DFT results

PbTaS2 (P6_3/mmc, No. 194) was studied in r2SCAN, for the best-conducting or the mean polarisation (remark: above a zero of ε1 at 1.85 eV that is too damped to count), where its lowest plasmon resonance energy (max-conductivity or avg. polarization) equals 18.86 eV.
Within r2SCAN, for the best-conducting or the mean polarisation, Pm2Au5 (Ibam) (remark: above a zero of ε1 at 3.16 eV that is too damped to count) is found to have a lowest plasmon resonance energy (max-conductivity or avg. polarization) of 11.72 eV.
Ti2S (Pnnm, No. 58) was studied in r2SCAN, for the best-conducting or the mean polarisation (remark: above a zero of ε1 at 1.25 eV that is too damped to count), where its lowest plasmon resonance energy (max-conductivity or avg. polarization) equals 20.93 eV.
Bi (C2/m) was studied in r2SCAN, for the best-conducting or the mean polarisation (remark: above a zero of ε1 at 4.19 eV that is too damped to count), where its lowest plasmon resonance energy (max-conductivity or avg. polarization) equals 14.93 eV.
Within PBEsol, for the best-conducting or the mean polarisation, Ta2Ru (I4/mmm, No. 139) (wavelength: 633, thickness: 10) (remark: above a zero of ε1 at 1.61 eV that is too damped to count) is found to have a lowest plasmon resonance energy (max-conductivity or avg. polarization) of 15.32 eV.
Within r2SCAN, for the best-conducting or the mean polarisation, CuAl2-type Ta2Ni (remark: above a zero of ε1 at 1.19 eV that is too damped to count) is found to have a lowest plasmon resonance energy (max-conductivity or avg. polarization) of 9.02 eV.
BaPd3Sb2 (C2/m) was studied in r2SCAN+rVV10, for the best-conducting or the mean polarisation (remark: above a zero of ε1 at 2.62 eV that is too damped to count), where its lowest plasmon resonance energy (max-conductivity or avg. polarization) equals 11.86 eV.
ZnSiBi2 (P-4m2, No. 115) was studied in r2SCAN+rVV10, for the best-conducting or the mean polarisation (remark: above a zero of ε1 at 0.32 eV that is too damped to count), where its lowest plasmon resonance energy (max-conductivity or avg. polarization) equals 13.53 eV.
Within r2SCAN, for the best-conducting or the mean polarisation, Ta2N (P-31m, No. 162) (remark: above a zero of ε1 at 1.11 eV that is too damped to count) is found to have a lowest plasmon resonance energy (max-conductivity or avg. polarization) of 21.26 eV.
B2 NiAl (Pm-3m) (wavelength: 555, thickness: 200) was studied in PBEsol, for the best-conducting or the mean polarisation (remark: above a zero of ε1 at 1.80 eV that is too damped to count), where its lowest plasmon resonance energy (max-conductivity or avg. polarization) equals 17.39 eV.
Within r2SCAN, for the best-conducting or the mean polarisation, Ba3CuZn3 (C2/m, No. 12) is found to have a lowest plasmon resonance energy (max-conductivity or avg. polarization) of 8.98 eV.
Within r2SCAN, for the best-conducting or the mean polarisation, La2PSe (R-3m, No. 166) is found to have a lowest plasmon resonance energy (max-conductivity or avg. polarization) of 1.52 eV.
Within r2SCAN, for the best-conducting or the mean polarisation, Hf3Nb2Ga3 (P6_3/mcm, No. 193) (remark: above a zero of ε1 at 0.36 eV that is too damped to count) is found to have a lowest plasmon resonance energy (max-conductivity or avg. polarization) of 18.35 eV.
Cu3SbTe4 (C2/m) was studied in r2SCAN+rVV10, for the best-conducting or the mean polarisation, where its lowest plasmon resonance energy (max-conductivity or avg. polarization) equals 16.65 eV.
Within r2SCAN, for the best-conducting or the mean polarisation, Ta2Nb5W5 (C2/m, No. 12) (remark: above a zero of ε1 at 2.34 eV that is too damped to count) is found to have a lowest plasmon resonance energy (max-conductivity or avg. polarization) of 14.53 eV.
SrHf3N4 (P6_3/mmc, No. 194) (wavelength: 633, thickness: 10) was studied in PBEsol, for the best-conducting or the mean polarisation, where its lowest plasmon resonance energy (max-conductivity or avg. polarization) equals 2.21 eV.
U3Co2Si7 (Cmmm) was studied in r2SCAN, for the best-conducting or the mean polarisation (remark: above a zero of ε1 at 0.34 eV that is too damped to count), where its lowest plasmon resonance energy (max-conductivity or avg. polarization) equals 17.70 eV.
Sc4Zn3Ga (R-3m) was studied in r2SCAN, for the best-conducting or the mean polarisation (remark: above a zero of ε1 at 0.87 eV that is too damped to count), where its lowest plasmon resonance energy (max-conductivity or avg. polarization) equals 13.61 eV.
Within r2SCAN, for the best-conducting or the mean polarisation, Ti6Al2C (Fm-3m, No. 225) (remark: above a zero of ε1 at 0.15 eV that is too damped to count) is found to have a lowest plasmon resonance energy (max-conductivity or avg. polarization) of 16.43 eV.
Within r2SCAN, for the best-conducting or the mean polarisation, Ti3SiN2 (P6_3/mmc, No. 194) (remark: above a zero of ε1 at 0.37 eV that is too damped to count) is found to have a lowest plasmon resonance energy (max-conductivity or avg. polarization) of 16.01 eV.
Within r2SCAN, for the best-conducting or the mean polarisation, Ta3SiN (Cmcm) (remark: above a zero of ε1 at 2.04 eV that is too damped to count) is found to have a lowest plasmon resonance energy (max-conductivity or avg. polarization) of 21.71 eV.
Within r2SCAN+rVV10, for the best-conducting or the mean polarisation, Ti2NiB2 (Cmmm, No. 65) (remark: above a zero of ε1 at 1.38 eV that is too damped to count) is found to have a lowest plasmon resonance energy (max-conductivity or avg. polarization) of 20.73 eV.
Within r2SCAN, for the best-conducting or the mean polarisation, Zr2PtSi2 (C2/m, No. 12) (remark: above a zero of ε1 at 1.07 eV that is too damped to count) is found to have a lowest plasmon resonance energy (max-conductivity or avg. polarization) of 18.67 eV.
Within r2SCAN, for the best-conducting or the mean polarisation, Zr10Sn3Bi3 (P-62m, No. 189) (remark: above a zero of ε1 at 1.20 eV that is too damped to count) is found to have a lowest plasmon resonance energy (max-conductivity or avg. polarization) of 17.01 eV.
Mn5GeSi2 (Amm2, No. 38) was studied in r2SCAN, for the best-conducting or the mean polarisation (remark: above a zero of ε1 at 0.81 eV that is too damped to count), where its lowest plasmon resonance energy (max-conductivity or avg. polarization) equals 19.61 eV.
CrTi3Te6 (R-3, No. 148) was studied in r2SCAN, for the best-conducting or the mean polarisation (remark: above a zero of ε1 at 0.34 eV that is too damped to count), where its lowest plasmon resonance energy (max-conductivity or avg. polarization) equals 17.39 eV.
Hf5CuPb3 (P63/mcm) was studied in r2SCAN, for the best-conducting or the mean polarisation (remark: above a zero of ε1 at 1.43 eV that is too damped to count), where its lowest plasmon resonance energy (max-conductivity or avg. polarization) equals 15.68 eV.
Ti5Si3C (P6_3/mcm, No. 193) was studied in r2SCAN, for the best-conducting or the mean polarisation (remark: above a zero of ε1 at 0.95 eV that is too damped to count), where its lowest plasmon resonance energy (max-conductivity or avg. polarization) equals 17.81 eV.
Within r2SCAN, for the best-conducting or the mean polarisation, VFeAs2 (P21/m) (wavelength: 633, thickness: 10) (remark: above a zero of ε1 at 0.71 eV that is too damped to count) is found to have a lowest plasmon resonance energy (max-conductivity or avg. polarization) of 20.18 eV.
Within r2SCAN, for the best-conducting or the mean polarisation, PrY3Zn2 (P4/mmm) (remark: above a zero of ε1 at 2.11 eV that is too damped to count) is found to have a lowest plasmon resonance energy (max-conductivity or avg. polarization) of 12.24 eV.
ZrNbN2 (R-3m, No. 166) was studied in r2SCAN, for the best-conducting or the mean polarisation (remark: above a zero of ε1 at 3.66 eV that is too damped to count), where its lowest plasmon resonance energy (max-conductivity or avg. polarization) equals 15.59 eV.
Within r2SCAN, for the best-conducting or the mean polarisation, Heusler ScPd2In (Fm-3m) (remark: above a zero of ε1 at 2.12 eV that is too damped to count) is found to have a lowest plasmon resonance energy (max-conductivity or avg. polarization) of 11.81 eV.